crystal & space group & theory & result \\
\hline
Pd2MnIn & P4/mmm & r2SCAN meta-GGA & interband ε2 (0.5 eV) 75; interband ε2 (0.75 eV) 40; interband ε2 (1 eV) 18; interband ε2 (1.25 eV) 12; interband ε2 (1.5 eV) 8.7; interband ε2 (2 eV) 10 \\
Y3Al2Sn2 & Immm & r2SCAN meta-GGA & interband ε2 (3 eV) 13; interband ε2 (5 eV) 9.0 \\